HISS gives the cadmium iron mercury telluride Cd<sub>2</sub>FeHgTe<sub>4</sub> in Pmm2 (ε = +2.25% along [010], all other strain components zero) a magnetic moment of 0.0 μB per atom.
v2-sregTM gives intermetallic Ni<sub>3</sub>Ir<sub>2</sub>Co<sub>5</sub> in P3m1 a magnetic moment of 1.2 μB per atom.
SCAN+rVV10 predicts that nickel perrhenate in P-3 (parallel spin configuration) has a magnetic moment of 0.2 μB per atom.
HSE gives CrPb<sub>4</sub>S<sub>2</sub>Te<sub>3</sub> in I4mm a magnetic moment of 0.4 μB per atom.
HSE12 predicts that Pu<sub>2</sub>SOF<sub>2</sub> in P-4m2 (P-4m2-type order, 100% pairs of dissimilar atoms) has a magnetic moment of 1.7 μB per atom.
WC predicts that the rubidium iron fluoride RbFeF<sub>6</sub> in R-3m (parallel spin configuration) has a magnetic moment of 0.4 μB per atom.
vdW-DF-cx+SOC predicts that PuAl3 in Pm-3m (+3% biaxial strain in the (001) plane) has a magnetic moment of 0.0 μB per atom.
DFT-LDA gives intermetallic CoAg<sub>4</sub>Cu<sub>5</sub> in P3m1 a magnetic moment of 0.2 μB per atom.
GGA-PBEsol predicts that Ni3Rh3Al2 in Pmmm (on the lattice of Pt3Rh3Al2) has a magnetic moment of 0.1 μB per atom.
r²SCAN+D3(BJ) predicts that V2Nb2S5Se3 in Pm (spins alternating (001) planes) has a magnetic moment of 0.0 μB per atom.
r²SCAN gives the iron iridium rhodium silicide Fe<sub>4</sub>IrRhSi<sub>2</sub> in P-4m2 a magnetic moment of 1.3 μB per atom.
HSE gives V<sub>2</sub>MoS<sub>2</sub>Se<sub>4</sub> in P3m1 a magnetic moment of 0.2 μB per atom.
optB88-vdW gives intermetallic MnFePtPd in Imm2 a magnetic moment of 0.0 μB per atom.
v2-sregTM gives Cs2NaMnH6 in P-3m1 (-1.5% biaxial strain in the (0001) plane) a magnetic moment of 0.2 μB per atom.
r²SCAN gives the scandium iron zinc germanide Sc<sub>2</sub>FeZn<sub>4</sub>Ge<sub>2</sub> in I4/mmm a magnetic moment of 0.2 μB per atom.
DFT-LDA predicts that intermetallic Fe<sub>4</sub>Pt<sub>5</sub>Ni in P4/mmm (under 1.5 GPa) has a magnetic moment of 1.3 μB per atom.
r²SCAN+D3(BJ)-ATM gives the lithium calcium ruthenium oxide LiCa<sub>2</sub>RuO<sub>6</sub> in I4/m (ε = +1.6% along [110], all other strain components zero) a magnetic moment of 0.1 μB per atom.
HSE gives cubic CaMn<sub>7</sub>O<sub>12</sub> (remark: not the ground state) a magnetic moment of 1.3 μB per atom.
MS1 gives Cr3Zn3O8 in R-3m (spins parallel) a magnetic moment of 0.6 μB per atom.
r²SCAN predicts that ordered Hf<sub>0.5</sub>Ti<sub>0.5</sub>IrCoGa in P-4m2 has a magnetic moment of 0.3 μB per atom.
DFT-LDA predicts that CrIrGa in P3m1 (remark: doubtful) has a magnetic moment of 0.1 μB per atom.
AM05+SOC predicts that the strontium manganese rhenium oxide Sr<sub>2</sub>MnReO<sub>6</sub> in Fm-3m (remark: doubtful) has a magnetic moment of 0.3 μB per atom. In the lab, Sr2MnReO6 (double perovskite, P21/c) shows a saturation moment per atom of 0.28 μB (4.2 K, at 5 T).
LDA+U predicts that the lithium chromium telluride LiCrTe<sub>2</sub> in P-3m1 (↑↑↓ spin order) has a magnetic moment of 0.3 μB per atom.
GGA-PBEsol predicts that intermetallic UAgGa in P6<sub>3</sub>/mmc has a magnetic moment of 0.9 μB per atom.
BEEF-vdW gives intermetallic Ti<sub>3</sub>Ru in Fm-3m a magnetic moment of 0.6 μB per atom.
r²SCAN predicts that the iron bismuth lead oxide FeBi<sub>2</sub>PbO<sub>6</sub> in R3 (R3-type order, 29% pairs of dissimilar atoms) has a magnetic moment of 0.4 μB per atom.
DFT-LDA gives orthorhombic F2 I2 Ru1 in No. 65 (remark: not the ground state) a magnetic moment of 0.1 μB per atom.
HSE predicts that ordered CuSn<sub>0.5</sub>Si<sub>0.5</sub>Cl<sub>6</sub> in P-1 has a magnetic moment of 0.1 μB per atom.
GGA-PBEsol gives Ca<sub>3</sub>Fe<sub>2</sub>O<sub>5</sub>Br<sub>2</sub> in I4/mmm a magnetic moment of 0.5 μB per atom.
optPBE-vdW gives intermetallic Mn<sub>4</sub>FeGa in C2/m (remark: doubtful) a magnetic moment of 0.5 μB per atom.
r²SCAN predicts that the sodium strontium iron nitride NaSr<sub>2</sub>Fe<sub>2</sub>N<sub>3</sub> in C2/c (uniaxial strain ε = -3% along [100]) has a magnetic moment of 0.0 μB per atom.
WC gives CuCr5Se8 in F-43m a magnetic moment of 1.1 μB per atom.